Sr4In2Zn6Sn3Ge5 (Fmm2), +1.5% biaxial (001) strain at constant perpendicular cell length
functional: r2SCAN meta-GGA
mean nearest-neighbour distance: 2.802 Å
shortest center-to-vertex distance in the Zn coordination polyhedron: 2.479 Å
distance from Zn to its farthest first-shell neighbor: 2.879 Å

TiTaRu3Al3 (Pmm2)
functional: r2SCAN meta-GGA
volume per atom: 14.8 A^3/atom

TaAu6Ag (C2/m)
functional: r2SCAN meta-GGA
average of the 12 shortest interatomic distances from the Ta site: 2.882 Å

CuNb (Pm-3m), using the CuZr cell parameters
functional: PET-OMat-S (machine-learned potential)
remark: without LO-TO splitting
ω_max(Γ): 114 cm⁻¹

NbMo4Co (F-43m), using the NbFe4Co cell parameters
functional: GGA-PBEsol
bulk modulus B: 637 GPa

Li2Al2SeS3 (P1), ordering with P1 symmetry, 58% of pairs unlike
functional: SG4
reciprocal of the direction-averaged inverse hole effective mass: 0.910 m0

RuNi3Al4 (P4/mmm)
functional: GGA-PBEsol
bulk modulus B: 185 GPa

TiMoNiGa5 (Pmm2)
functional: r2SCAN meta-GGA
volume per atom: 14.6 A^3/atom

HfSn3SSe7 (P3m1)
functional: rVV10
volume per atom: 26.3 A^3/atom

YRu3B2 (P6/mmm)
functional: DFT-LDA
density of states within about 0.2 eV of the Fermi energy: 0.576 states/eV per atom

C2N4O4S3 (C2/c)
functional: DFT-LDA
calculated lowest direct band-gap energy E_dir: 1.812 eV

ZrCr4Co (P4/mmm)
functional: GGA-PBEsol
remark: doubtful
volume per atom: 12.7 A^3/atom

LiScPdGe (P-43m)
functional: EV93
density of states within about 0.4 eV of the Fermi energy: 0.462 states/eV per atom

NaHSe (P21/m), shear strain of +0.75% between the [001] and [010] directions
functional: GGA-PBEsol
reciprocal of the direction-averaged inverse hole effective mass: 0.565 m0
E_strained − E_unstrained: 0.016 meV atom⁻¹
stress in shear: 0.038 GPa

Sb2TeO6 (Aea2)
functional: GGA-PBEsol
volume per atom: 13.5 A^3/atom

TiNbO4 (I-4m2)
functional: GGA-PBEsol
E_form: -2.88 eV per atom

Eu4PdCuZn2 (P-6m2)
functional: BEEF-vdW
remark: doubtful
density of states within about 0.2 eV of the Fermi energy: 0.901 states/eV per atom

Hf2AlO (P63/mmc)
functional: GAM
density of states within about 0.2 eV of the Fermi energy: 0.489 states/eV per atom

La4IrO7 (C2/m), under 4 GPa
functional: GGA-PBEsol
volume per atom: 14.6 A^3/atom

cubic KCdF3
functional: G0W0+BSE
lowest direct exciton binding energy: 1.509 eV
lowest optically allowed excitonic transition energy: 6.614 eV
onset energy of strong light absorption (abs. coeff. 10/μm): 6.383 eV
reflectance at 589 nm: 3.799 %
optical constant n at 589 nm: 1.484
experimental value: KCdF3 (Pnma): refractive index = 1.46 (at 589 nm)

Mg3TaAu4 (P4/mmm), on the lattice of Mg3HfAu4
functional: SCAN
density of states within about 0.2 eV of the Fermi energy: 0.413 states/eV per atom

ScGa2N3 (Amm2)
functional: r2SCAN meta-GGA
volume per atom: 11.9 A^3/atom

Nb4MoGa (P4/mcc)
functional: GGA-PBEsol
density of states within about 0.4 eV of the Fermi energy: 1.089 states/eV per atom

NiAg5In4 (C2/m)
functional: PET-OMat-S (machine-learned potential)
bulk modulus B: 64 GPa

TlGaSSe (P3m1)
functional: rev-vdW-DF2
volume per atom: 26.0 A^3/atom

ordered Hf0.25Ti0.75O2 (Immm)
functional: HSE06 hybrid DFT
a: 6.038 Å
length of lattice vector b: 6.540 Å
c: 6.600 Å
theoretical density: 5.735 g/cm3
mean nearest-neighbour distance: 1.953 Å
shortest center-to-vertex distance in the O coordination polyhedron: 1.928 Å

Mg2LaSmCu4 (P-6m2), +1% axial strain in the [0001] direction
functional: GGA-PBEsol
remark: doubtful
density of states within about 0.2 eV of the Fermi energy: 1.703 states/eV per atom

ScIrTiSi2 (C2/m)
functional: r2SCAN meta-GGA
average of the 4 shortest interatomic distances from the Ir site: 2.386 Å

Ca2Sc2O5 (P4/mmm)
functional: HSE06 hybrid DFT
volume per atom: 13.6 A^3/atom

NbS (P-6m2), +1.5% axial strain in the [1-100] direction
functional: GGA-PBEsol
density of states within about 0.2 eV of the Fermi energy: 0.600 states/eV per atom
average Fermi velocity: 5.784 10⁵ m/s
E_strained − E_unstrained: 2.558 meV atom⁻¹
uniaxial stress (+ tensile, − compressive): 3.464 GPa

CsK2AsO4 (I-42m)
functional: r2SCANh
calculated lowest direct band-gap energy E_dir: 5.005 eV

C10H8Br2Cl2N2Pd (P-1), under 1 GPa
functional: HSE06+D3(BJ)
lowest q = 0 optical phonon frequency ν_opt (minus sign if imaginary): 46.45 cm⁻¹